1. tungsten (W) (Im$\bar{3}$m, #229), ordered substitutional alloy with S occupying 1/16 of the W sites, cell formula W$_{15}$S, SG P4mm, charge 0, tensile axis [100], other σ$_{ij}$ = 0: r2SCAN (remark: the cell distorts with no load, and only one orientation of that was followed) transverse strain (perpendicular to the load and to [010], at 11.2% tensile strain) -3.0 %, transverse strain (perpendicular to the load and to [010], at 12.5% tensile strain) -3.4 %, transverse strain (perpendicular to the load and to [010], at 15% tensile strain) -4.2 %, transverse strain (perpendicular to the load and to [010], at 17.5% tensile strain) -4.9 %, transverse strain (perpendicular to the load and to [010], at 20% tensile strain) -5.7 %
2. cadmium selenide (CdSe) (P6$_{3}$mc, #186), WZ, [0001] tension, other σ$_{ij}$ = 0: r2SCAN transverse strain (along [2-1-10], at 1% tensile strain) -0.3 %, transverse strain (along [2-1-10], at 2.5% tensile strain) -0.8 %, transverse strain (along [2-1-10], at 5% tensile strain) -1.5 %, transverse strain (along [2-1-10], at 7.5% tensile strain) -2.2 %, transverse strain (along [2-1-10], at 10% tensile strain) -2.7 %, transverse strain (along [2-1-10], at 12.5% tensile strain) -3.2 %
3. boron arsenide (BAs) (F$\bar{4}$3m, #216), uniaxial tension along [111] superimposed on a constant hydrostatic pressure of 4 GPa, other stress components relaxed, stress and strain relative to the hydrostatic state: r2SCAN transverse strain (along [1-10], at 15% tensile strain) -0.8 %, transverse strain (along [1-10], at 17.5% tensile strain) -0.9 %, transverse strain (along [1-10], at 20% tensile strain) -0.9 %
4. indium(III) phosphide (InP) (F$\bar{4}$3m, #216), ordered substitutional alloy with Bi occupying 1/8 of the P sites, cell formula In$_{8}$P$_{7}$Bi, SG F$\bar{4}$3m, charge 0, tensile axis [111], other σ$_{ij}$ = 0: r2SCAN transverse strain (along [1-10], at 15% tensile strain) -2.1 %, transverse strain (along [1-10], at 16.2% tensile strain) -2.1 %, transverse strain (along [1-10], at 17.5% tensile strain) -2.0 %
5. Ge (Fd-3m), ordered alloy with Bi on 1 of 16 Ge sites, neutral Ge15Bi cell of symmetry F-43m, in tension along [111], other stresses relaxed: r2SCAN transverse strain (perpendicular to the load and to [1-10], at 1% tensile strain) -0.3 %, transverse strain (perpendicular to the load and to [1-10], at 2.5% tensile strain) -0.6 %, transverse strain (perpendicular to the load and to [1-10], at 5% tensile strain) -1.0 %, transverse strain (perpendicular to the load and to [1-10], at 7.5% tensile strain) -1.4 %, transverse strain (perpendicular to the load and to [1-10], at 10% tensile strain) -1.6 %, transverse strain (perpendicular to the load and to [1-10], at 11.2% tensile strain) -1.8 %
6. TiAl3 (I4/mmm), D022 structure, in tension along [001], other stresses relaxed: r2SCAN transverse strain (along [100], at 1% tensile strain) -0.2 %, transverse strain (along [100], at 2.5% tensile strain) -0.4 %, transverse strain (along [100], at 5% tensile strain) -0.6 %, transverse strain (along [100], at 7.5% tensile strain) -0.8 %, transverse strain (along [100], at 10% tensile strain) -1.0 %, transverse strain (along [100], at 12.5% tensile strain) -1.2 %
7. NbAl3 (I4/mmm), D022 structure, in tension along [001], other stresses relaxed: r2SCAN transverse strain (along [100], at 15% tensile strain) -1.1 %
8. FeAl (Pm-3m), in tension along [100], other stresses relaxed: r2SCAN (remark: a lower, probably false magnetic state was set aside; run without spin, though a magnetic state lies lower at the highest stress) transverse strain (perpendicular to the load and to [010], at 1% tensile strain) -0.3 %, transverse strain (perpendicular to the load and to [010], at 2.5% tensile strain) -0.8 %, transverse strain (perpendicular to the load and to [010], at 5% tensile strain) -1.6 %